Calculated properties

Task: estimate the scalar-relativistic ωB97M-V result for a pair of neutral La and Pb atoms in vacuum (lowest electronic state found, head-on collision, by centre-of-mass energy) (remark: not checked against measurements; lacks spin-orbit coupling, which matters here).
Answer: r_min(E = 1 eV) 2.263 angstrom, r_min(E = 3 eV) 2.146 angstrom, r_min(E = 10 eV) 1.928 angstrom, r_min(E = 30 eV) 1.661 angstrom and r_min(E = 100 eV) 1.334 angstrom

Q: What does scalar-relativistic MP2 give for an isolated pair of neutral Lu and Hg atoms (lowest electronic state found, head-on collision, by centre-of-mass energy) (remark: not checked against measurements)?
A: The r_min(E = 1 eV) is 2.319 angstrom, the r_min(E = 3 eV) is 2.109 angstrom, the r_min(E = 10 eV) is 1.825 angstrom, the r_min(E = 30 eV) is 1.544 angstrom, the r_min(E = 100 eV) is 1.249 angstrom and the r_min(E = 300 eV) is 1.004 angstrom.